Computed values

r2SCAN+rVV10 run on PbCdSnS3 [P3m1], (11-20) surface, 4.0 Å film finished: ionization potential = 5.27 eV
HSE06 run on RhCu [I4_1/amd, no. 141], (001) surface plane, 11.1 Å thick layer finished: work function = 4.91 eV
HSE06 run on Nb2Ru2Au [P4/mbm] finished: DOS within ~0.4 eV of EF = 0.435 states/eV per atom
r²SCAN run on Ba2Ti2Fe2As4O [Fmmm, no. 69], P atom occupying an As lattice site (PAs) (next to 4 Ti), 1 out of 12 finished: DOS within ~0.4 eV of EF = 0.614 states/eV per atom
MEAM (force field) run on Cr2Fe5 [I4/mmm, no. 139] (remark: without LO-TO splitting) finished: highest optical phonon frequency at Γ = 288 1/cm
HSEsol run on Y4RhNi [C2/c, no. 15], (110) surface plane, 12.4 Å thick layer finished: theoretical band gap Eg = 0.00 eV
r²SCAN run on LaNi2O4 [I4_1/a, no. 88], neutral O vacancy (VO), calculated in a cell of 28 atoms finished: total magnetization of the cell = 4 Bohr magnetons, maximum local spin moment = 1.334 Bohr magnetons
r2SCAN+rVV10 run on Fe4Co3 [R-3m, no. 166], (0001) surface plane, 11.3 Å thick layer finished: DOS within ~0.2 eV of EF = 0.406 states/eV per atom, spin polarization near the Fermi level = -44.27 %, maximum local spin moment = 3.268 Bohr magnetons
LDA run on NpPd2Ge2 [I4/mmm, no. 139], (100) surface plane, 8.2 Å thick layer (remark: doubtful) finished: DOS within ~0.2 eV of EF = 2.480 states/eV per atom
PBEsol run on GdCuCd [P-62m, no. 189] finished: theoretical band gap Eg = 0.00 eV
PBEsol run on barium polonide [Fm-3m, no. 225] finished: CBM effective mass = 0.34 m₀
r2SCAN+rVV10 run on Ta5VCN5 [P3m1, no. 156], neutral Ta vacancy (Vac_Ta) (site 4 of 5), calculated in a cell of 48 atoms finished: DOS within ~0.4 eV of EF = 0.241 states/eV per atom
PBEsol run on NaBeP [P63/mmc], (11-20) surface, 3.7 Å film finished: ionization potential = 4.18 eV
HSE06 run on KZrF5 [Immm, no. 71], (001) surface plane, 9.1 Å thick layer finished: theoretical band gap Eg = 8.30 eV
PBEsol run on BaMg2MnSe4 [P2_1/m, no. 11], neutral Se vacancy (VSe) (next to 4 Mg), calculated in a cell of 32 atoms finished: total magnetization of the cell = 0.003 Bohr magnetons, maximum local spin moment = 3.851 Bohr magnetons
r²SCAN run on PtNi6Zn2 [C2/m, no. 12], (100) surface plane, 15.1 Å thick layer finished: work function = 4.24 eV
PET-OMat-S (machine-learned potential) run on Ti2NbCo [P4/mmm, no. 123] finished: bulk elastic modulus = 147 GPa
r2SCAN+D3(BJ)-ATM run on trilithium tantalate [C2/m, no. 12], neutral O vacancy (VO) (next to 5 Li and 1 Ta), calculated in a cell of 48 atoms finished: total magnetization of the cell = 2 Bohr magnetons, maximum local spin moment = 0.202 Bohr magnetons
HSE06 run on elemental ruthenium [R-3m, no. 166], (11-20) surface plane, 5.4 Å thick layer finished: work function = 4.53 eV; vs experiment: Ru (hexagonal close packed, P63/mmc): work function = 4.71 eV
r²SCAN run on K2NaSbO4 [I-4], neutral K vacancy (site 2 of 2), 32-atom cell, from the pure elements finished: ΔEf = 4.67 eV
vdW-DF3-opt1 run on HfZrSbAs [P-3m1], (11-20) surface, 9.7 Å film finished: work function = 4.20 eV
SevenNet-0 (machine-learned potential) run on ScSeS [P-1], (100) surface, 11.2 Å film finished: γ_surf = 0.58 J/m^2
vdW-DF-C09 run on RbLiSe [P4/nmm], (100) surface, 16.0 Å film finished: theoretical band gap Eg = 2.24 eV
HSE06 run on Pb2SnSTe2 [P3m1], Br substituting for Te (next to 6 Pb), 1 in 8 (remark: doubtful) finished: total magnetization of the cell = 0.500 Bohr magnetons, maximum local spin moment = 0.024 Bohr magnetons
HISS run on GeSi5 [R32, no. 155], (10-11) surface plane, d_slab = 11.1 Å, hydrogen termination finished: ionization potential = 5.26 eV
MACE-MPA-0 (machine-learned potential) run on Ta4Ir5 [I4/mmm, no. 139] finished: atomic volume = 15.7 Å^3/atom
PBEsol run on CaMgSbI, Bi atom occupying a Ca lattice site (BiCa) in a sheet, 1 out of 8 finished: a = 4.620 Å, out-of-plane distance between the outermost atoms = 10.87 Å, doped-site bond distance d_avg, averaged over the 6 nearest neighbours = 3.242 Å, relative change in area per atom = 1.246 %
r²SCAN run on tungsten diarsenide [Cmc2_1, no. 36], (010) surface plane, 5.9 Å thick layer finished: work function = 5.04 eV
r²SCAN run on Pt2Zn4AlSi [P-6m2, no. 187], (11-20) surface plane, 8.4 Å thick layer finished: γ_surf = 1.29 J/m^2
LDA run on Zr6NO [P-31c, no. 163], F atom occupying an O lattice site (FO), 1 out of 4 (remark: doubtful: it includes the strain energy of another functional's geometry) finished: substitutional energy = 2.08 eV
mBEEF run on Mg3Pd2Ag3 [P-62m, no. 189] finished: DOS within ~0.2 eV of EF = 0.324 states/eV per atom
MACE-MPA-0 (machine-learned potential) run on ordered In0.25Al0.75P [P-4m2, no. 115], Pb atom occupying an In lattice site (PbIn), 1 out of 4 finished: substitutional energy = 1.41 eV